{"formula": "tetragonal lithium iron(III) oxide(001)", "sg": "I41/amd", "case": "thickness t = 4.1 Å", "xc": "rigid-ion Morse (force field)", "surface formation energy [J/m^2]": 2.2}
{"formula": "monoclinic Si6Ge2CSn3", "sg": "Cm", "xc": "SevenNet-0 (machine-learned potential)", "remark": "doubtful: it relaxed to a cell whose proportions differ from the given one's by over 8%", "Voigt–Reuss–Hill shear modulus [GPa]": 20.14, "Hill Young's modulus EH [GPa]": 53.84, "maximum zone-centre vibrational frequency of the computational cell [1/cm]": 536.5, "Poisson's ratio (Voigt–Reuss–Hill average)": 0.337, "Vickers hardness (empirical model) [GPa]": 3.041, "aggregate compressional wave velocity VP [km/s]": 4.367}
{"formula": "pyrite-type NiS2", "sg": "Pa-3", "case": "(001) surface, 11.0 Å film", "xc": "PBE", "DOS within ~0.2 eV of EF [states/eV per atom]": 0.680}
{"formula": "triclinic In4Ga2P3As3", "sg": "P1", "case": "neutral V(In) defect (site 1 of 4), relative to the pure elements, supercell of 24 atoms", "xc": "LDA", "remark": "doubtful: it includes the strain energy of another functional's geometry", "E_f [eV]": 3.8}
{"formula": "tetragonal CuSnO2", "sg": "P4mm", "case": "two-dimensional structure, 2 ML", "xc": "r2SCAN+D3(BJ)", "DOS within ~0.2 eV of EF [states/eV per atom]": 0.227}
{"formula": "α-cristobalite SiO2", "sg": "P41212", "case": "(001) surface, 7.0 Å film", "expt.": "SiO2 (amorphous, fused silica): mean surface energy = 0.3 J/m² (approximate, solid-vapour)", "xc": "PBE", "remark": "doubtful: it includes the strain energy of another functional's geometry", "surface formation energy [J/m^2]": 1.9}
{"formula": "orthorhombic FeCoB(010)", "sg": "Ima2", "case": "thickness t = 5.0 Å", "xc": "PBE", "remark": "doubtful: it includes the strain energy of another functional's geometry", "surface formation energy [J/m^2]": 3.4}
{"formula": "InAlAs2", "sg": "P-3m1", "case": "Sn substituting for As, 5.56% Sn", "xc": "PBEsol", "DOS within ~0.4 eV of EF [states/eV per atom]": 0.380}
{"formula": "hexagonal Ni7Si4", "sg": "P-6m2", "xc": "LAK", "remark": "doubtful: the average over energy may be far from the value at the Fermi level itself, and can even change the other way", "DOS within ~0.4 eV of EF [states/eV per atom]": 0.486}
{"formula": "tetragonal ordered InP0.5Sb0.5", "sg": "P-4m2", "case": "Sn(Sb) defect, on 1 of 8 sublattice sites", "xc": "PBEsol", "calculated electronic gap between occupied and empty levels [eV]": 0.000}
{"formula": "rutile hafnium oxide(001)", "case": "thickness t = 8.0 Å", "xc": "LDA", "IP [eV]": 5.6}
{"formula": "rock-salt rubidium fluoride", "expt.": "formation enthalpy = -2.89 eV/atom (298 K)", "xc": "SevenNet-l3i5 (machine-learned potential)", "formation energy [eV/atom]": -2.7}